DFT results

the electron-attachment-induced cleavage of vapor-phase MoH5 into neutral MoH4 and the atomic hydrogen anion was studied in B2GP-PLYP-D3(BJ)//ωB97X-D3(BJ) (remark: not checked against measurements), where its thermodynamic threshold (T = 0 K) equals 1.56 eV.
the electron-induced loss of a singly charged iodine cation from gas-phase SiH2FI leaving neutral SiH2F and 2 free electrons was studied in B2GP-PLYP-D3(BJ)//ωB97X-D3(BJ) (remark: not checked against measurements), where its thermodynamic threshold (T = 0 K) equals 13.52 eV.
Within r2SCAN-D4//ωB97X-D3(BJ), the gas-phase dissociative ionization e⁻ + MoO2Et → Mo(O)Et + O⁺ + 2 e⁻ (remark: not checked against measurements) is found to have a thermodynamic threshold (T = 0 K) of 20.67 eV.
the gas-phase dissociative electron attachment e⁻ + PH2(OMe) → PH2 + OCH3⁻ was studied in CCSD(T)//ωB97X-D3(BJ) (remark: not checked against measurements), where its thermodynamic threshold (T = 0 K) equals 1.84 eV.